Calculated properties

compound, space group, system, method, remark, result
gas-phase dissociative ionization e⁻ + Zr(OMe)4(CO) → Zr(OMe)4 + CO⁺ + 2 e⁻, -, -, PBE0-D3(BJ)//ωB97X-D3(BJ), not checked against measurements, "Eth (thermochemical, 0 K) 14.08 eV"
O-loss channel forming BiCl⁻ in DEA to gaseous BiOCl, -, -, B2GP-PLYP-D3(BJ)//ωB97X-D3(BJ), not checked against measurements, "Eth (thermochemical, 0 K) 1.91 eV"
InGaZnO4 in a low-density amorphous state at 5.53 g/cm³, -, "O atom (bonded to 1 In, 2 Ga and 1 Zn; 3.69 Å from the defect) at an O vacancy holding one H (charge +1; as H on metal; the missing O was bonded to 1 In and 2 Ga; nearest metals Ga at 1.7 Å, In at 2.2 Å, Ga at 2.5 Å, Zn at 3.0 Å and Ga at 3.5 Å)", LAK on r2SCAN geometries, such values missed their lab check; a learned potential made the glass, ¹⁷O QCC (C_Q) 2.21 MHz
"aqueous conversion of [Co(C2H8N2)(H2O)4]³⁺ (octahedral, singlet, ligand bound by 2 amine N) to [Co(C2H8N2)(H2O)5]³⁺ (octahedral, quintet, ligand bound by 1 amine N)", -, "balanced by liquid water; ligand, in any protonation state: ethylenediamine", PBE0-D3(BJ)/SMD//B3LYP-D4 with no outer waters, not checked against measurements, "standard Gibbs energy change (ΔG°, 25 °C) 29.8 kJ mol⁻¹"
SiO2/Si0.75Ge0.25(110) stack with the Si0.75Ge0.25 coherently strained to silicon, -, Si atom (bonded to 3 Si at 2.37 to 2.40 Å and 1 Ge at 2.39 Å; 2.5 Å into the Si0.75Ge0.25 from the interface) in a stack, HSE06, one small model of the interface, "silicon partial atomic charge (IAO scheme, ground state) -0.01 e"
gas-phase ion-pair formation e⁻ + Mo(PhEt) → Mo⁻ + PhEt⁺ + e⁻, -, PhEt: ethylbenzene, ωB97M-V//ωB97X-D3(BJ), not checked against measurements, "Eth (thermochemical, 0 K) 9.18 eV"
clean tungsten (110) surface, -, "reaction Ta(NtBu)(NMe2)3 → C10H26N4Ta* + H* (by C-H scission; Ta(NtBu)(NMe2)3 = (tert-butylimido)tris(dimethylamido)tantalum) at a full inhibitor layer of aniline (bound by aniline → C6H6N* + ½ H2; 2.0 per nm²), supercell area of 1.48 nm²", r2SCAN+rVV10, -, interatomic distance between the reacting carbon and hydrogen atoms at the transition state 1.52 Å; interatomic distance between the reacting hydrogen and tungsten atoms at the transition state 1.83 Å; interatomic distance between the reacting carbon and tungsten atoms at the transition state 2.55 Å
reaction MoF5* + SiCl3* → MoF4* + SiCl3F* on Si-terminated hexagonal MoSi2(10-11), -, -, RPBE//rev-vdW-DF2, this method puts whole depositions too far uphill; the surface itself rearranges, energy of reaction with all species adsorbed separately -0.61 eV
InAs (F-43m) with Be on 3.7% of the In sites (6.6×10²⁰ cm⁻³), -, "periodic array of neutral dopants, at the undoped r2SCAN+rVV10 lattice, site symmetry -43m", r2SCAN, not checked against measurements, ⟨dNN⟩ around Be 2.351 Å; distance of Be from the ideal lattice position 0.00 Å; average first-nearest-neighbor (1NN) distance at the host site prior to substitution 2.634 Å
β-Si3N4(0001) with 6.0 NH2 and 6.0 NH per nm², -, "reaction N-H* + SiMe3(NHSiMe3) → N-SiMe2(NHSiMe3)* + CH4 (first ligand exchange), 1.50 nm² cell", rev-vdW-DF2//r2SCAN+rVV10, not checked against measurements, "ΔE_ads of the pre-reaction complex (negative when bound) -0.55 eV; E(separated products) − E(separated reactants) -1.20 eV; energy of reaction with all products still adsorbed, relative to the isolated reactants -1.38 eV; gaseous product desorption energy 0.18 eV"
2×1-reconstructed Si(100) slab with both atoms of every dimer singly F-terminated, -, "intact adsorbed N2H4, coverage = 0.85/nm2", r2SCAN on r2SCAN+rVV10 geometries, -, vacuum level with the adsorbate relative to that of the adsorbate-free surface -0.72 eV
Hf0.5Zr0.5O2/SiO2 on Si(001), -, O atom (bonded to 2 Hf at 2.02 to 2.11 Å and 1 Zr at 2.12 Å; 0.6 Å into the amorphous Hf0.5Zr0.5O2 from the SiO2/Hf0.5Zr0.5O2 interface nearest the channel's upper face) in a stack, HSE06 ΔSCF, atoms' shifts narrowly missed their lab check; one small model of the interface; includes this model's interface dipole, ΔBE(O 1s) vs. the interior mean of the a-SiO2 on the channel's top surface -0.88 eV
α-Al2O3, R-3c, "F–vacancy defect pair (FO–VAl), lowest-energy configuration for each charge state", HSEsol, not checked against measurements, "min eig(Pij), elastic dipole tensor, q = -2, EF − E_VBM = 0 (positive for expansion) 0.4 eV; middle of the three eigenvalues of the elastic dipole P, charge state q = -2, Fermi level pinned at the VBM, P > 0 for expansion 9.5 eV; elastic dipole tensor, max. principal value (q = -2, EF at VBM, > 0 for expansion) 11.1 eV"
the aqueous cleavage of the Si-H bond of SiH(SiH3)2-H (a cluster model of silicon) by H3PO4, -, "3 further explicit waters, etchant at 1 mol/L, direct path with no adduct", ωB97M-V/SMD//B3LYP-D4, this method missed its lab check; the change with temperature is unreliable, ΔG‡ at 80 °C (maximum rise in G from the reactants or any prior minimum) 123.1 kJ mol⁻¹; log10 of the pseudo-first-order Eyring rate constant per bond in s⁻¹ at 80 °C and 1 mol/L etchant -5.3; ΔG‡ at 160 °C (maximum rise in G from the reactants or any prior minimum) 137.9 kJ mol⁻¹; log10 of the pseudo-first-order Eyring rate constant per bond in s⁻¹ at 160 °C and 1 mol/L etchant -3.7
Al(N(CH3)2)(CH3)2 adsorbed on Al-terminated γ-TiAl(110), -, -, optB88-vdW//rev-vdW-DF2, "the same calculation in rev-vdW-DF2 missed its lab check; some starts fell apart, so it may be short-lived", "E_ads (negative if bound) -1.76 eV; formation energy taking Al(s), CH4(g), NH3(g) and H2(g) as the reference states 0.85 eV"
free-standing h-BN monolayer with one B vacancy and one F atom on its surface, -, -, HSE06-D3(BJ) on r2SCAN+rVV10 geometries, barely checked against measurements; a lower state that displaces an atom of the sheet isn't counted, "atomic binding energy at the strongest binding site (free-atom reference, exothermic positive) 2.85 eV; energy relative to ½ F2 (at its deepest site) -2.09 eV; energy relative to an adatom on the pristine sheet (at its deepest site) -1.76 eV"
"dried amorphous SiO2 substrate with exposed, strained silicon sites and 1.4 × 10¹⁴ free OH groups per cm²", -, "F atom (bonded to Si of the surface; one of 2 alike) of reacted HfF4 (split into F2Hf (on O) and 2 × F (on Si)), coverage = 0.69/nm2", r2SCAN on r2SCAN+rVV10 geometries, "one small patch, and a learned potential made the glass; the surface is metastable, as it has a lower form; other products may be lower", "Bader charge on F in the ground state -0.83 e; F Bader charge (core-hole state, incl. hole charge) 0.01 e; Bader electron gain ΔN of the adsorbate in response to core ionization (overestimates the transferred charge) 0.11"
cubic Ta, Im-3m, "uniaxial tension along [111] superimposed on a constant hydrostatic pressure of 8 GPa, other stress components relaxed, stress and strain relative to the hydrostatic state", r2SCAN, past the first instability in r2SCAN, true stress at 37.5% elongation 34.9 GPa; true stress at 40% elongation 34.2 GPa
w-AlN, -, "Be–vacancy defect pair (BeAl–VAl), net magnetization 1 μB (q = +1), 0 μB (q = 0), metastable geometry for q = +1", r2SCAN + one-dimensional multiphonon theory with HSE06 coupling, "the same atoms are lower as another defect; may be a broken-symmetry spin state; the spin is unsure; the carrier changes its orbital on the way; from an extrapolated curve; near or past the s-wave limit, so it only shows fast capture; such values missed their lab check badly, and real capture can be far faster", "direct multiphonon-emission cross section for valence-band hole capture at 300 K, q = 0 1e-16 cm²"
one nickel atom replacing silicon in the outermost plane of the silicon-terminated (111) face of TiSi2 in the C54 structure, -, "shortest axis a, longest axis c", RPBE on rescaled rev-vdW-DF2 geometries, the same calculation in rev-vdW-DF2 missed its lab check on pure metals; the clean surface is partly reconstructed, "substitutional formation energy referenced to ferromagnetic solid Ni and to solid Si 0.73 eV; solute segregation energy (zero at the corresponding site 4.4 Å deep, negative where this site is more stable) 0.13 eV"
SiO2 on Si3N4, -, N atom (bonded to 3 Si at 1.70 to 1.79 Å; 3.4 Å from the defect's centre; 3.7 Å into the amorphous Si3N4 from the interface) at a Si dangling bond (backed by two N and one O) (charge 0; spin moment 1 μB; 0.7 Å into the amorphous Si3N4 from the interface) in a stack, r2SCAN ΔSCF on HSE06 geometries, atoms' shifts narrowly missed their lab check; one small model of the interface; the mean of any spin-split line, change in the same atom's N 1s binding energy on introducing the defect 0.00 eV
LaNi2In, Pmma, "r2SCAN structure, axes b < a < c", r2SCAN + SOC, -, Sharvin conductance per unit area through the (111) plane 0.431 ×10¹⁵ S/m²
m-HfO2, -, "interstitial B atom (B_i), net magnetization 0 μB (q = +3), 1 μB (q = +2), metastable geometry for q = +2", DD-r2SCAN, one charge is never the lowest (negative U); such values missed their lab check, vertical photoionization energy for electron emission from charge state +2 2.30 eV
wurtzite-type AlN with lanthanum substituted on 16.7% of the cation sites, -, "(0001) film, εxx = εyy = +2%, single SQS cell (Al40La8N48)", LDA, the same calculation in r2SCAN+rVV10 missed its lab check, electromechanical coupling factor kt² 8.2 %
adsorbate-free rutile-type TiO2(110), -, "etch step CCl4(g) → CCl2 (on 1 O) + 2 Cl (each on 1 Ti) (CCl4 breaking its C-Cl bond), cell area 1.15 nm²", transition-state theory on HSE06-D3(BJ)//r2SCAN+rVV10, not checked against measurements; sensitive to the slab's thickness; the saddle may be that of another motion, "log10 of the reaction rate per free site (s⁻¹) from the gas at 1 Torr and 250 °C -3.5; log10 of the reaction rate per free site (s⁻¹) from the gas at 1 Torr and 600 °C -1.1; log10 k (k in s⁻¹) at 25 °C, starting from the adsorbed state -9.5; log10 k (k in s⁻¹) at 250 °C, starting from the adsorbed state 0.2; log10 k (k in s⁻¹) at 600 °C, starting from the adsorbed state 5.3"
first transition state in the aqueous oxidation of the Si-Si bond of SiH2(OH)-SiH2PH2 (a cluster model of phosphorus-doped silicon) by H2O2, -, "3 further explicit waters, etchant at 1 mol/L, multistep oxidation; at this point: Si-O forms and H transfer", ωB97M-V/SMD//B3LYP-D4, -, bond order (Wiberg) of the Si–Si linkage to the departing fragment 0.92; partial charge on the central Si from IAO population analysis 0.89 e; IAO-derived partial atomic charge on the Si being displaced 0.31 e; bond order (Wiberg) of the nascent Si–O bond 0.32
isolated neutral Y–Rh diatomic system, -, "lowest state identified, spin-unrestricted SCF", scalar-relativistic r2SCAN, -, Nα − Nβ at R = 0.3 Å 2; Nα − Nβ at R = 0.45 Å 2; Nα − Nβ at R = 0.5 Å 2; Nα − Nβ at R = 0.6 Å 2; Nα − Nβ at R = 0.7 Å 2; Nα − Nβ at R = 0.8 Å 0.00
aqueous species Hf(OH)3(H2O)4⁺, -, "pent. bipyramidal, mult. = 1", B3LYP-D4/C-PCM with no outer waters, -, shortest Hf–OH bond length 2.021 Å; maximum Hf–OH bond distance 2.034 Å; minimum Hf–O(H2O) bond distance 2.286 Å; maximum Hf–O(water) bond length 2.372 Å
GaN (P63mc) with Ge on 6.25% of the N sites (2.7×10²¹ cm⁻³), -, "periodic array of neutral dopants, at the undoped r2SCAN lattice, no spin-orbit coupling", HSE06 on r2SCAN geometries, not checked against measurements, "band velocity relative to the undoped band's (corrected for the array's band folding, valence band, at the level that one hole per dopant would reach) 0.96; fraction of spectral weight preserved in the unfolded valence band at the energy that one hole per impurity atom would reach 56 %; share of the band on Ge (valence band, at the level that one hole per dopant would reach) 0.2 %; share of the band on the replaced atom before doping (valence band, at the level that one hole per dopant would reach) 4.8 %"
gaseous Al(iBu), -, name: isobutylaluminium, B2GP-PLYP-D3(BJ)//ωB97X-D3(BJ), -, vertical ionization energy 7.27 eV; adiabatic IP 7.13 eV
polar Pca2₁ phase of HfO2 with 12.5 cat.% La and compensating vacancies on 3.12% of O sites, -, "(001) film, εxx = εyy = -2%, single SQS cell (Hf28La4O62)", r2SCAN+rVV10, the polar phase is strongly distorted, density 10.097 g cm⁻³; effective IR-active phonon frequency 277 cm-1
cubic Rh, Fm-3m, "shear plane (111), shear direction [11-2], remaining stresses zero", r2SCAN, -, frequency of the softest non-translational phonon mode in a small supercell under 12.2% shear strain (negative values denote imaginary modes) 1.08 THz